crystal	case	functional	remark	activation energy of the forward reaction [eV]	ETS − EFS [eV]	reaction energy ΔEr (EFS − EIS) [eV]
a Si dangling bond (backed by three N) near the interface of Si3N4 on the polar faces of GaN	1.0 Å into the amorphous Si3N4 from interface 2, the N face, (000-1), of GaN against Si3N4, total charge 0, reaction: Si-H + NH3 → Si-NH2 + H2	HSE	one path at one site in one model; not checked against measurements	2.12	1.24	0.88